According to r²SCAN, IrZnIn2 (P63/mmc) has a field gradient Vzz (Ir) of 3.96 ×10²¹ V/m², a field gradient's asymmetry (Ir) of 0.00, a quadrupole coupling size (Ir) of 78.2 MHz and a highest NQR line (Ir) of 39.1 MHz.
According to r2SCAN+rVV10, CsAgOsBr6 (P312) has a field gradient Vzz (Cs) of -5.22 ×10²¹ V/m², a quadrupole coupling size (Cs) of 0.433 MHz, a highest NQR line (Cs) of 0.093 MHz and a field gradient Vzz (Ag) of 1.43 ×10²¹ V/m².
At the r²SCAN level, Sr3PtAu (Cmmm) shows a field gradient Vzz (Pt) of 8.14 ×10²¹ V/m² and a field gradient's asymmetry (Pt) of 0.79.
According to DD-RSH-CAM, Sb on Sn's site in Zn2SnSiP4 (I-4) has a transition level below conduction band (0/-1) of 0.18 eV.
At the r2SCAN + SOC level, Rb2GdYSe4 (P-3m1) shows an orbital moments (spins along [0.10 0.19 1], Gd) of 0.020 μB and an orbital moments (spins along a, Gd) of 0.018 μB.
At the r²SCAN level, recoil-free γ-ray resonance absorption by gold-197 in ScPd14Au (P4/mmm) shows a quadrupole splitting (Au) of 0.26 mm/s, a field gradient Vzz (Au) of 2.43 ×10²¹ V/m² and a field gradient's asymmetry (Au) of 0.00.
At the r²SCAN level, huntite CaMg3(CO3)4 (absolute temperature 600 K) shows a lattice thermal conductivity within one 100 nm grain (a) of 2.4 W/(m K), a lattice thermal conductivity within one 100 nm grain (b) of 2.4 W/(m K) and a lattice thermal conductivity within one 100 nm grain (c) of 2.5 W/(m K).
At the r²SCAN level, Cs4RuO5 (C2) shows an electron density of states mass of 17 m_e, an effective density of conduction states at 300 K of 1.7e+21 per cm³, a distance to the next conduction band of its spin of 0.02 eV, a hole mass of 17 m_e, a hole density of states mass of 10 m_e and an effective density of valence states at 300 K of 8e+20 per cm³.
At the r2SCAN + SOC level, free holes in LaAuGe (P63mc) (remark: The undoped crystal's own electrons and holes change the coefficient by 10 μV/K or more up to 10²⁰ per cm³ at 300 K, up to 10²⁰ at 600 K and up to 10²¹ at 900 K, and the second set's often at heavier doping and lower temperature too. Those values, of which some even have their sign reversed, hang on the overlap, and on giving electrons and holes the same relaxation time. r2SCAN can close a real gap) shows a highest power factor over relaxation time (600 K) of 2.9 ×10¹⁰ W/(m K² s).
According to r²SCAN, CaHfZn (P4/nmm) has a resistivity times mean free path along worst axis of 137 ×10⁻¹⁶ Ω m².
At the r²SCAN level, Cu3InO6 (Cmmm) shows a Neel temperature of 95 K, a mean field temperature of 135 K, a Curie Weiss temperature of -189 K, a magnon bandwidth of 72 meV, a fastest magnon speed of 33 km/s and a slowest magnon speed of 12 km/s.
According to r2SCAN+U, SrMo3O6(PO4)2 (P21/m) (absolute temperature 300 K) has a four phonon percent of heat carrying phonons scattering of 10 and a tunnelling percent of conductivity of 18.
According to r2SCAN + SOC, Fe2Rh4ZnGa (P4/mmm) has a magnetic anisotropy constant of -0.013 MJ/m³ and a magnetic anisotropy energy of -0.0042 meV per magnetic atom.
According to r²SCAN, Sr2PtAg3Sn4 (P-4m2) has a field gradient Vzz (Pt) of 2.79 ×10²¹ V/m² and a field gradient's asymmetry (Pt) of 0.00.
At the r²SCAN level, Zr2Ir2Ga (Immm) shows a quadrupole coupling size (Ir) of 494 MHz and a highest NQR line (Ir) of 270 MHz.
According to r²SCAN, pentlandite-type Co8RhS8 (remark: The state that began with all its spins parallel has lost its moments, and lies 2.2 meV per spin above this order in r2SCAN, which is far less than parallel spins do in the model. So its spins don't follow the model, and none of these values can be relied on) has a mean spins with what they induce (Co) of 0.37 μB.
At the r²SCAN level, KSn4(PO4)3 (R3c) (absolute temperature 300 K) shows a lattice thermal conductivity (a) of 0.96 W/(m K), a lattice thermal conductivity (b) of 0.96 W/(m K) and a lattice thermal conductivity (c) of 1.1 W/(m K).
At the r2SCAN with HSE06's shift level, arsenic-tellurium glass (47 at.% As and 53 at.% Te) shows a calculated Tauc gap of 0.910 eV and a refractive index at 1550 nm of 3.902.
At the r2SCAN+U level, MgCoMn3O8 (Cm) shows a hole mass (at 16° from a) of 1.1 m_e, a hole mass (along b) of 2.3 m_e and a hole mass (at 16° from the normal to the ab plane) of 2.4 m_e.
According to r2SCAN+U shifted to the HSE06 gap, Na2TlCrF8 (Cmmm) has an onset of direct absorption at 10 per μm of 4.87 eV.
According to r²SCAN, BaSrAuGeSi2 (Fmmm) has a field gradient Vzz (Au) of 39.1 ×10²¹ V/m², a field gradient's asymmetry (Au) of 0.24, a quadrupole coupling size (Au) of 518 MHz and a highest NQR line (Au) of 261 MHz.
According to r²SCAN, Sr2RhTiO6 (C2/m) has a Curie temperature of 222 K, a mean field temperature of 315 K, a Curie Weiss temperature of 315 K, a spin wave stiffness of 459 meV Å² and an exchange stiffness of 1.5 pJ/m.
According to r²SCAN, BaCa2RhIn (P4/mmm) has a quadrupole coupling size (Ca) of 5.16 MHz and a highest NQR line (Ca) of 1.10 MHz.
According to r2SCAN with HSE06 band edges, the Al_Sc defect in Ba6Sc2Al4O15 (P2/c) (in the growth limit that most favours this defect) has a formation energy with Fermi level in mid gap of 0.95 eV.
According to r2SCAN + SOC, Ti2FeIrSb2 (R3m) has an orbital moments (spins along c, Fe) of 0.067 μB and an orbital moments (spins along a, Fe) of 0.051 μB.
At the r2SCAN + SOC level, NiPd2Pt (P4/mmm) shows an orbital moments (spins along c, Pd) of 0.023 μB, an orbital moments (spins along c, Pt) of 0.047 μB, an orbital moments (spins along a, Pd) of 0.018 μB and an orbital moments (spins along a, Pt) of 0.079 μB.
According to r2SCAN + SOC, NiRh4CuAl2 (P4/mmm) has an orbital moments (spins along c, Rh) of 0.020 μB and an orbital moments (spins along a, Rh) of 0.021 μB.
According to r²SCAN, recoil-free γ-ray resonance absorption by gold-197 in Ca2Pt3AuSn4 (P-4m2) has a quadrupole splitting (Au) of 0.27 mm/s, a field gradient Vzz (Au) of 2.59 ×10²¹ V/m² and a field gradient's asymmetry (Au) of 0.00.
According to r²SCAN, Ba3LaIrO6 (R-3c) has an electron polaron mass of 3.1 m_e.
According to r²SCAN, manganese metal (Im-3m) has a Curie Weiss temperature of -1760 K.
According to r2SCAN+rVV10 with HSE06 band edges, Nb on Zr's site in ZrSnF6 (P2/c) has a zero phonon line (hole capture at charge 0) of 2.74 eV, a relaxation energy (hole capture at charge 0) of 1.30 eV, a mean phonon energy (hole capture at charge 0) of 56 meV, a lower bound on the Huang Rhys factor (hole capture at charge 0) of 23.1, a classical barrier to nonradiative capture (hole capture at charge 0) of 0.40 eV and an emission peak if radiative (hole capture at charge 0) of 1.44 eV.
According to r2SCAN+U+rVV10, ZnMn3O10 (P-1) has a largest spin moment within a sphere of 2.65 μB.